{"formula": "Mn₃Fe₃Ga₂ (112)", "sg": "No. 115", "xc": "r2SCAN", "specific surface energy [J/m²]": 1.66}
{"formula": "SrCa₂Ti₂O₇ (110)", "sg": "No. 139", "xc": "r2SCAN", "remark": "may be polar", "specific surface energy [J/m²]": 3.17}
{"formula": "Ti5TaCo4", "sg": "P4/mmm", "case": "(110) surface", "xc": "r2SCAN", "specific surface energy [J/m²]": 2.28}
{"formula": "Cu₃MgFe₂O₈ (112̄0)", "sg": "No. 166", "xc": "r2SCAN", "specific surface energy [J/m²]": 1.30}